Calculated properties

## CuMgScS3 [#160]
r2SCAN+rVV10 results
bulk modulus: 85 GPa

## ScVN2 [#166]
r²SCAN results
largest atomic moment: 1.18 μB
magnetisation: 0.00 T
lead of parallel spins over the best other order: -111 meV per magnetic atom

## Sc6CoSn2 [#189]
GGA-PBE results
energy of formation: -0.5 eV per atom

## Ni2Ga3 [#164]
GGA-PBE results
energy of formation: -0.4 eV per atom